DFT results

* chalcopyrite cadmium tin arsenide, +1% uniaxial strain along [110]: HISS calculated band gap 0.60 eV; vs measured: unstrained CdSnAs2 (chalcopyrite, I-42d): band gap 0.26 eV (0 K)